Computed values

- monoclinic Zn<sub>5</sub>MnSe<sub>2</sub>Te<sub>4</sub> [Cm, monoclinic]: MACE-MPA-0 (machine-learned potential) lowest optical phonon frequency at Γ (imaginary shown as negative) 45.65 cm^-1
- monoclinic Al<sub>4</sub>P<sub>2</sub>AsSb [Cm, monoclinic]: GGA-PBE lowest optical phonon frequency at Γ (imaginary shown as negative) 64.27 cm^-1
- trigonal TaNbVN<sub>3</sub> [P3m1, trigonal]: PET-OMat-S (machine-learned potential) lowest optical phonon frequency at Γ (imaginary shown as negative) 140.9 cm^-1
- tetragonal CdSn<sub>4</sub>SeTe<sub>4</sub> [I4mm, tetragonal]: PET-MAD-S 1.6 (machine-learned potential) lowest optical phonon frequency at Γ (imaginary shown as negative) -70.18 cm^-1